DFT results

Within vdW-DF-cx, a (100) slab of Sc2Cr2CSi2 (C2/m) (film 8.5 angstroms in thickness) is found to have a density of states within about 0.2 eV of the Fermi level of 0.709 states/eV per atom, a spin polarisation near the Fermi level of 20.49 % and a largest spin moment on one atom of 2.957 μB.
A Fe dopant on a W site (FeW) in hexagonal tungsten disilicide (1 out of 9) was studied in PET-OMat-S (machine-learned potential), where its substitution energy equals 0.70 eV.
Neutral Ni on the Cr site (NiCr) in Cr2Ir9Ni (P4/mmm) (48-site supercell, all Δμ = 0 relative to the elemental phases) was studied in SOGGA11 (remark: doubtful: it includes the strain energy of another functional's geometry), where its defect formation energy equals 1.23 eV.
P substituting for O (5-fold site) in Ba2SrWO6 (C2/m) (1 in 24) was studied in hybrid DFT (HSE06), where its calculated widest gap near the Fermi level equals 1.437 eV, its calculated gap between filled and empty levels equals 1.437 eV, its net spin moment of the cell equals 1 μB and its largest spin moment on one atom equals 0.501 μB.
A Mn dopant on a Sn site (MnSn) in alpha-PbO2-type tin dioxide (25% Mn substitution) was studied in optB86b-vdW+U+SOC, where its net spin moment of the cell equals 2.999 μB, its largest spin moment on one atom equals 3.015 μB and its largest orbital moment on one atom, in size equals 0.024 μB.
Within MGGAC, the (11-20) surface of BaZn2Sb2 (P-3m1) (9.1 Å film) is found to have an ionization potential of 3.93 eV.
Within r2SCAN+SOC, a (10-10) slab of HfTaN2 (P-3m1) (film 5.2 angstroms in thickness) is found to have a surface energy of 1.67 J/m².
A sheet of NbTi2Te6 (C2/m) (1 layer) was studied in SevenNet-0 (machine-learned potential) (remark: doubtful: it includes the strain energy of another functional's geometry), where its energy of formation equals -0.65 eV per atom.
A (11-20) slab of AlBiS2 (R-3m) (film 8.7 angstroms in thickness) was studied in DFT-PBEsol, where its surface energy equals 0.60 J/m².
Within N12-SX, a (10-10) slab of MgTiN2 (R-3m) (film 3.5 angstroms in thickness) is found to have an ionization potential of 4.33 eV.
A Li dopant on a Cd site (LiCd) in tetragonal copper cadmium germanium selenide (1 out of 4) was studied in LAK, where its calculated widest gap near the Fermi level equals 0.672 eV and its calculated gap between filled and empty levels equals 0.000 eV. When undoped Cu2CdGeSe4 (α, stannite type, I-42m) is measured, the band gap is 1.29 eV.
Within rev-vdW-DF2, neutral Ca on the Y site (CaY) in SrCa2YSe4 (P2/m) (32-site supercell, all Δμ = 0 relative to the elemental phases) is found to have a defect formation energy of -0.68 eV.
A (110) slab of Hf5Ru4In (P4/mmm) (film 9.0 angstroms in thickness) was studied in hybrid DFT (HSE06), where its work function equals 4.37 eV.
Within DFT (LDA), the (100) surface of CsAg3Se2 (C2/m) (7.6 Å film) is found to have a calculated smallest direct gap of 0.422 eV.
Within r2SCAN+SOC, a (11-20) slab of CsClF6 (R-3) (film 7.9 angstroms in thickness) is found to have an electron affinity of 4.58 eV.
Cs2Li2TiSe4 (C222) was studied in MACE-MPA-0 (machine-learned potential), where its elastic Debye temperature equals 177.6 K.
Within MGGAC, the (11-20) surface of RhPd2In6 (P-3m1) (6.7 Å film) (remark: doubtful) is found to have a density of states within about 0.2 eV of the Fermi level of 0.494 states/eV per atom.
Within GAM, a neutral O interstitial in TlGeVCl6 (P312) (27-atom cell, from the pure elements) (remark: doubtful: it includes the strain energy of another functional's geometry) is found to have a defect formation energy of 0.77 eV.
The (110) surface of VGeO4 (I41md) (8.9 Å film) was studied in LDA+U, where its largest spin moment on one atom equals 1.046 μB.
Ba substituting for Sr in SrPdAgSi2 (I-4m2) (1 in 5) was studied in PET-OMAD-S (machine-learned potential), where its substitution energy equals 0.50 eV.
A (001) slab of CdTe (cadmium telluride) (Pnma) (film 11.5 angstroms in thickness) was studied in DFT-PBEsol, where its ionization potential equals 5.33 eV. Experimentally, CdTe (phase not stated) has an ionisation energy of 5.78 eV (p-type, quoted as hole affinity).
A (110) slab of Sc3TiIr4 (P4/mmm) (film 6.6 angstroms in thickness) was studied in hybrid DFT (HSE06), where its calculated band gap equals 0.00 eV.
ordered LiSr0.5Ca0.5MgSiN3 (C2) was studied in hybrid DFT (HSE06), where its volume equals 11.9 Å³ per atom.
Within DFT-PBEsol, a Ta dopant on a Zn site (TaZn) in chalcopyrite zinc tin arsenide (I-42d) (10% Ta substitution) is found to have a net spin moment of the cell of 1.081 μB and a largest spin moment on one atom of 0.403 μB.
YTiNbIr2 (I-4m2) was studied in DFT-PBEsol, where its volume equals 19.4 Å³ per atom.
Within hybrid DFT (HSE06), In6N5As (P31m) is found to have a calculated band gap of 0.36 eV.
Within DFT (r2SCAN), Sr substituting for Ba in Ba2Pt3ZnSi4 (C222) (1 in 6) is found to have a substitution energy of -0.45 eV.
A (110) slab of LiAlTe2 (lithium aluminum telluride) (I-42d) (film 15.7 angstroms in thickness) was studied in DFT (r2SCAN), where its electron affinity equals 3.41 eV.
Sr2NiCuP2 (P-6m2) was studied in rMS-RPBEl (remark: doubtful: it includes the strain energy of another functional's geometry), where its energy of formation equals -0.78 eV per atom.
ordered Cu3Zn0.5Cd0.5Sn2O6 (I4mm) was studied in rev-vdW-DF2, where its volume equals 14.5 Å³ per atom.
Within hybrid DFT (HSE06), a N dopant on a S site (NS) in SrTlSCl (R3m) (1 out of 7) (remark: doubtful) is found to have a calculated widest gap near the Fermi level of 1.712 eV.
Within PET-OMAD-S (machine-learned potential), LaPtAlSi2 (I4mm) (remark: without LO-TO splitting) is found to have a top optical phonon of 367 cm⁻¹.